Simulation summary

Task: estimate the r2SCAN+rVV10 result for Pd_3/1T-SnS2 (monolayer) (no reaction with the surface) (remark: this method missed its lab check; rests on an intact structure that is metastable against reacting with the surface).
Answer: energy change on going from the flat-lying to the heaped or upright form 2.92 eV

Task: estimate the TASK result for an oxygen vacancy near the a-Al2O3/β-Ga2O3(-201) interface (β-Ga2O3 side of interface 1, 1.1 Å deep, site bound to 3 Ga atoms) (remark: one site in one model; shallow levels aren't counted).
Answer: stable charge with the Fermi level at the VBM of β-Ga2O3 2 e and equilibrium charge state for EF at EC of β-Ga2O3 0.00 e

Task: estimate the r2SCAN+rVV10 result for a Cr atom (in C5CrO5; bonded to 5 C, and to O of the surface) of the adsorbed product of the step Cr(CO)6 → Cr(CO)5* + CO on silanol-terminated SiO2 (α-cristobalite, (101) face) with 4.9 single ≡Si–OH sites per nm² (adsorbed at a surface density of 0.61 × 10¹⁴ per cm²) (remark: the product may have lower forms).
Answer: shortest Cr–C bond 1.83 Å, longest Cr–C bond length 1.91 Å, Cr(adsorbate)-O(surface) bond distance 2.19 Å and z coordinate relative to the highest non-hydrogen atom of the slab without adsorbate 1.7 Å

Task: estimate the DFT-r2SCAN result for an In atom (bonded to 5 O; to 6 O without the defect; 3.08 Å from the defect) at interstitial H (charge -1; as a hydroxyl; nearest metals In at 2.6 Å, In at 2.7 Å, In at 2.7 Å, In at 3.0 Å and In at 3.1 Å) in non-crystalline In-Zn oxide of metal composition In:Zn = 5:1 (remark: not checked against measurements; a learned potential made the glass; it may ionize in a larger cell; metals trap two of the electrons, and in HSE06 such forms are almost never as stable as charge +1; includes a lasting rearrangement of the glass; without the cell's charged background, about 0.2 eV higher per unit of positive charge; with the core hole its sign may differ).
Answer: initial-state In 1s core-level shift (CLS) from the mean In binding energy in the defect-free film -0.12 eV and In 1s binding energy shift in the initial-state approximation, relative to the same atom without the defect -0.05 eV

Q: What does LAK on r2SCAN geometries give for an O atom (bonded to 2 In and 2 Zn; 3.72 Å from the defect) at interstitial H (charge -1; as H on metal; nearest metals Zn at 1.6 Å, Zn at 1.7 Å, Zn at 2.0 Å, Zn at 2.6 Å and Zn at 3.4 Å) in non-crystalline In-Zn oxide of metal composition In:Zn = 1:3 (remark: such values missed their lab check; a learned potential made the glass; usually not the lowest form at this charge; the sign means little, as η is near 1)?
A: The ¹⁷O quadrupolar coupling constant C_Q is 2.38 MHz.

Q: What does DFT-r2SCAN give for a Zn atom (bonded to 4 O; to 3 O without the defect; 3.94 Å from the defect) at an O vacancy with one H 3.9 Å away (charge -1; as H on metal; the missing O was bonded to 3 Ga; the metals nearest to the vacant site are Ga at 1.3 Å, Ga at 1.5 Å, Zn at 1.8 Å, Zn at 3.2 Å and Zn at 3.3 Å) in non-crystalline Ga-Zn oxide of metal composition Ga:Zn = 1:1 (remark: not checked against measurements; a learned potential made the glass; metals trap two of the electrons; without the cell's charged background, about 0.2 eV higher per unit of positive charge; with the core hole its sign may differ)?
A: The initial-state Zn 1s core-level shift (CLS) from the mean Zn binding energy in the defect-free film is -0.24 eV and the Zn 1s binding energy shift in the initial-state approximation, relative to the same atom without the defect is -0.71 eV.

Task: estimate the r2SCAN ΔSCF on r2SCAN+rVV10 geometries result for a surface Hf atom (bonded to 5 O and F, and to Cl of the adsorbate; 3.4 Å below the adsorbate-free surface's top heavy atom) beside intact adsorbed SiMe3Cl on amorphous HfO2 with 6.7 F per nm² (coverage 0.84 per nm²) (remark: its lab check passed, but had no case like this; one small patch, and a learned potential made the glass; the surface is metastable, as it has a lower form; less sure for a transition metal in a compound).
Answer: Hf 4f7/2 relative binding energy (substrate line set to zero) 0.69 eV, ΔBE_initial(Hf 4f7/2) vs. substrate peak 0.64 eV and final-state (screening) contribution to the Hf 4f7/2 binding energy shift from the substrate line 0.05 eV

Task: estimate the r2SCAN+rVV10 result for a 3-atom Al cluster on the bare RuAl(110) surface (no reaction with the surface) (remark: this method missed its lab check; the program warned about an electronic state; the slab's magnetism may be an artefact).
Answer: energy change on going from the flat-lying to the heaped or upright form 1.90 eV

Q: What does DFT-HSE06 give for a calcium-for-gallium substitution adjacent to a titanium-for-gallium substitution in β-gallia (charge +1, spin 1/2, on the Ga site with 6 O at a mean 2.00 Å and the Ga site with 6 O at a mean 2.00 Å, about C1 symmetry, nucleus: Ga with 6 O at 1.94 to 2.08 Å, 4.39 Å from the atom with the most spin)?
A: The ⁶⁹Ga quadrupole coupling constant is 12.4 MHz, the nuclear quadrupole coupling asymmetry η is 0.26, the local spin population from Voronoi analysis is 0.000 electrons and the d-orbital spin population in the atom's PAW sphere is 0.001 electrons.

Task: estimate the optB86b-vdW result for a bilayer of GaSe-type Ga2SSe (Se-Ga-Ga-S from the bottom) on GaS midway between AbbA BaaB and AbbA CbbC stacking (stacking order: bottom → top, anions: uppercase, in-plane lattices: strained to match) (remark: not checked against measurements; sensitive to the choice of valence shells).
Answer: stacking energy relative to AbbA BaaB 12.95 meV per unit cell and distance from the top atomic plane of the lower layer to the bottom atomic plane of the upper layer 3.302 Å

Task: estimate the HSEsol result for a copper-for-zinc substitution adjacent to an indium-for-zinc substitution in wurtzite zinc(II) oxide [#186] (ground-state configuration in each charge state) (remark: not checked against measurements).
Answer: lowest eigenvalue of the elastic dipole tensor in charge state 0 (positive for lattice expansion) 5.0 eV, median of the three elastic dipole tensor eigenvalues for the defect with charge 0 (positive when the crystal tends to expand) 8.0 eV and maximum eigenvalue of the elastic dipole tensor Pij for q = 0 (positive = expansive) 9.5 eV

Task: estimate the r2SCAN+rVV10 on rev-vdW-DF2 geometries result for an ordered monolayer of the carboxylic acid C12H25NO2 (R-COOH → RCOO* + ½ H2, R = 11-aminoundecyl) on bare Pt(111) (5 molecules per nm², 1 per cell) (remark: this kind of calculation missed its lab check; such changes were mostly too negative).
Answer: coating-induced work function change -2.31 eV